DFT results

At the DFT (PBEsol) level, GaB<sub>4</sub>P<sub>4</sub>Sb (#82) shows a long-wavelength index of refraction (isotropic average) of 3.342.